DFT results

formula & space group & system & theory & remark & result \\
\hline
solution-phase reaction Si(OH)(CH3)(SiH3)2 + H2O → Si(OH)2(CH3)(SiH3) + SiH4 (solvent: water) & - & undissociated species, c = 1 mol/L, pure H2O as implicit solvent only & LC-ωPBE-D3(BJ)/SMD//B3LYP-D4 & checked against only a few measurements & change in Gibbs energy on reaction at 25 °C -102.3 kJ/mol \\
InGaZnO4 & P2/m & interstitial O, with its cations ordered, in its lowest form at each charge & DFT-HSE06 & not checked against measurements & ΔEf (q = 0) at a hydrostatic volume change ΔV/V0 = -1.5% 173 meV; ΔEf (q = 0) at a hydrostatic volume change ΔV/V0 = +1.5% -166 meV; change in defect formation energy at -2% biaxial strain in the (001) plane for charge state 0 65 meV; change in defect formation energy at +2% biaxial strain in the (001) plane for charge state 0 -40 meV; ΔE^f (q = 0, σ ∥ [100], ε = -1%) 35 meV; ΔE^f (q = 0, σ ∥ [100], ε = +1%) -34 meV \\